DFT results

Formula	Space group	Case	Method	Remark	Result
interstitial H near the interface of HfO₂/SiO₂ on Si(110)	-	1.2 Å into the Si from interface 1, the upper (110) face of Si against SiO2, bonded to 1 O at charge +1, bonded to 1 Si at charge -1	HSE06 hybrid DFT	one site in one model; its depth differs with its charge; this method missed its lab check	effective Hubbard correlation energy U of the defect at charge 0 -0.15 eV
wurtzite-type GaN with beryllium substituted on 16.7% and zirconium on 16.7% of the cation sites	-	stress-free, one quasi-random Ga32Be8Zr8N48 cell, uniform polarization reversal through the layered hexagonal structure	r²SCAN+rVV10	-	mean anion displacement between the two polarization states, relative to the cations 1.181 Å; effective charge per anion over the polarisation reversal path -2.95 e
single silicon vacancy near the boundary between SiO₂ and (110) Si₀.₇₅Ge₀.₂₅ epitaxially strained to Si	-	6.5 Å into the Si0.75Ge0.25 from interface 2, at a site bonded to 2 Ge + 2 Si	TASK	one site in one model; a nearby site is lower; a lower state of another sort isn't counted; the same calculation in HSE06 missed its lab check	effective Hubbard correlation energy U of the defect at charge -1 0.43 eV
intermetallic Pt₂Al₃	#164	N at a vacancy of Pt near Pt on Al's site, replacing one 2d Al atom	r2SCAN meta-GGA	-	distance from the N defect atom to the nearest Pt site of the perfect lattice 1.38 Å